DFT results

clean Cu(100) surface, O atom (bonded to Mo, and to 2 Cu of the surface) of intact adsorbed MoO2Cl2, adsorption density 0.99 nm⁻²; r2SCAN+rVV10 (remark: at best metastable, as a reacted form is lower); d(O–Mo) 1.78 Å; length of the shortest bond from oxygen to surface copper 2.05 Å; d_max(O–Cu) to the surface 2.09 Å; height relative to the topmost heavy atom of the surface before adsorption 1.7 Å